1. K3ReN3 [P21/c]: an optimally tuned hybrid with spin-orbit coupling calculated band-gap energy 3.54 eV
2. tetragonal Al2MgTe4 [I-4]: HSE calculated band-gap energy 3.00 eV
3. monoclinic Al2InP3 [Cc]: HSE calculated band-gap energy 2.31 eV
4. ScMoO4 [P-1]: DD-r2SCANH with spin-orbit coupling calculated band-gap energy 2.07 eV
5. triclinic IrRuSb4C6O6F26 [P1]: HSE calculated band-gap energy 2.35 eV
6. Ho5S7 [C2/m]: r²SCAN (remark: 4f levels left out) calculated band-gap energy 0.00 eV
7. orthorhombic PtNiCa2P2 [Pmc2_1]: HSE calculated band-gap energy 0.32 eV
8. orthorhombic ZnPrCsTe3 [Cmcm]: HSE (remark: 4f levels left out) calculated band-gap energy 2.01 eV; vs experiment: band gap = 2.12 eV (orthorhombic, approximate)
9. tetragonal MgAgLiI4 [I-4]: TASK calculated band-gap energy 5.02 eV
10. tetragonal Ti2Tb2O5S2 [I4/mmm]: r²SCAN (remark: 4f levels left out) calculated band-gap energy 1.10 eV
11. monoclinic Al7Ga16In8BiO48 [C2]: G0W0 with spin-orbit coupling calculated band-gap energy 3.42 eV
12. orthorhombic InMg2AgS4 [Pmn2_1]: HSE calculated band-gap energy 2.88 eV
13. Li2SiS3 [Cmc21]: HSE calculated band-gap energy 4.14 eV
14. monoclinic platinum sesquisulfide (Pt2S3) [C2/m]: G0W0 with spin-orbit coupling calculated band-gap energy 0.45 eV
15. monoclinic RuCoSrO5 [P2_1/c]: HSE calculated band-gap energy 1.80 eV
16. iridarsenite (iridium diarsenide) [P2_1/c]: HSE calculated band-gap energy 1.42 eV; vs experiment: optical gap = 1.0 eV (300 K, direct, approximate)